Computed values

tetragonal Mg₃Ge₂ [P4₃2₁2]; TM; density of states within about 0.4 eV of the Fermi level: 0.323 states/eV per atom
tetragonal MgMnP [P4/nmm]; r2SCAN meta-GGA; density of states within about 0.4 eV of the Fermi level: 0.386 states/eV per atom; spin polarisation near the Fermi level: 36.39 %; largest spin moment on one atom: 2.439 μB
rhombohedral BaSrPdAl [R3m], neutral Al antisite on the Pd site (Al_Pd), 28-atom supercell; EV93; density of states within about 0.4 eV of the Fermi level: 0.903 states/eV per atom
tetragonal TaWGeSi₃ [P4mm], Zr-for-W substitution (Zr_W), site fraction 1/4; DFT (PBEsol); density of states within about 0.4 eV of the Fermi level: 0.267 states/eV per atom
rhombohedral SnGe₈Si [R3m]; HSE06 hybrid DFT; density of states within about 0.4 eV of the Fermi level: 0.021 states/eV per atom
hexagonal Zr₅Sb₃Se [P6₃/mcm]; DFT (PBEsol); density of states within about 0.4 eV of the Fermi level: 0.579 states/eV per atom
Al3B5P5As3 [P3m1], Ti substituting for Al (site 2 of 3), 1 in 9; DFT (PBEsol); density of states within about 0.4 eV of the Fermi level: 0.210 states/eV per atom; spin polarisation near the Fermi level: 5.56 %; net spin moment of the cell: 0.446 μB; largest spin moment on one atom: 0.181 μB
SrZn5 [P6/mmm], Zr substituting for Sr, 1 in 6; HSE06 hybrid DFT; density of states within about 0.4 eV of the Fermi level: 0.333 states/eV per atom